DFT results

- amorphous SiO$_2$ with 4.1 Si-CH$_3$ groups/nm², reaction Ru(tmm)(CO)3 → Ru(tmm)(CO)2* + CO (Ru(tmm)(CO)3 = tricarbonyl(trimethylenemethane)ruthenium), in-plane cell area 1.45 nm²: r2SCAN+rVV10 (remark: this method missed its lab check on barriers; may include the release of crowding strain; one patch of a glass that a learned potential made; the saddle may be that of another motion; the slab may have a lower form) activation energy from the adsorbed state 1.92 eV, ΔE$_{TS}$ (vs. separated reactants) 1.38 eV
- clean Si(001)-(2×1) surface, ε$_{xx}$ = ε$_{yy}$ = +3.0%, reaction Ge2H6(g) → GeH3* + GeH3* (dissociative adsorption; the two halves go to facing atoms of two dimer rows) at whichever two nearby dimer atoms give the lowest path (bare Si and bare Si), in-plane supercell area 2.51 nm²: RPBE//r2SCAN+rVV10 (remark: r2SCAN+rVV10 missed its lab check on barriers; the path was followed in a higher electronic state) activation barrier relative to the adsorbed state 0.66 eV, relative energy of the transition state (zero = separated reactants) 0.72 eV, E$_a$,rev 2.28 eV, maximum uphill energy along the reaction pathway, from any state to any later one 0.72 eV